| Formula | Symmetry | System | Method | Remark | Result |
|---|---|---|---|---|---|
| CuPt-ordered Ga2PAs | R3m | - | DFT (PBEsol) | - | mean atomic volume 21 Å³ per atom |
| AlZrHfAsTe2 | P-4m2, No. 115 | superlattice with a 2 + 2 repeat | DFT (PBE) | - | mean atomic volume 22 Å³ per atom |
| HfSeTe | - | atomically thin sheet, bilayer, one layer rotated by 180°, Te directly above Te | DFT (PBE) | doubtful | E_vac − EF 4.8 eV |
| LuScO3 | P3m1, No. 156 | - | DFT (PBE) | - | conduction-band effective mass 1.04 m₀ |
| PtSe2 | - | sheet, two layers, parallel, Se over Se | DFT (LDA) | - | computed band-gap energy 0.8 eV |
| GaInNAs | P3m1, No. 156 | - | DFT (PBE) | - | mean atomic volume 20 Å³ per atom |
| Ga3Al3As2Sb4 | Pm, No. 6 | superlattice with a 1 + 1 repeat | PET-OMat-S (machine-learned potential) | - | K0 50 GPa |
| BiSbS3 | - | atomically thin sheet, double layer, interlayer rotation 180°, S at the Bi top site | PET-MAD-S 1.6+D3(BJ) (machine-learned potential) | - | bilayer E_bind per unit area 0.336 J m-2 |
| Si3Ge3Sn2 | Pc | 2 + 2 superlattice | MACE-MPA-0 (machine-learned potential) | - | Debye temperature ΘD from the average sound velocity 300.1 K |
| SnHfO4 | P2_1/c, No. 14 | - | PBE0@PBE | - | computed band-gap energy 4.9 eV |
| AlZnPS | R3m, No. 160 | - | DFT (PBEsol) | - | conduction-band effective mass 0.20 m₀ |
| AlSbO4 | P63mc | - | AM05 | - | computed band-gap energy 2.5 eV |
| Hg4Se2TeS | P3m1, No. 156 | superlattice with a 1 + 1 repeat | MACE-MPA-0 (machine-learned potential) | - | elastic modulus C44 11.79 GPa |
| PbCdK2PSb | Pc, No. 7 | superlattice with a 2 + 2 repeat | DFT (PBE) | - | volumetric mass density 4.221 g/cm3; avg. NN distance rNN 2.969 angstrom; unit-cell parameter a 11.84 angstrom; b-axis length 9.211 angstrom; unit cell dimension c 7.944 angstrom; β (conventional cell) 90.16 ° |
| WFe | Pm-3m, No. 221 | superlattice with a 1 + 1 repeat | MS2 | - | net spin moment 0.9 μB/atom |
| AlInCdS4 | - | atomically thin sheet, bilayer, one layer rotated by 180°, S directly above S | RPBE+D3 | doubtful | ionisation energy 5.0 eV |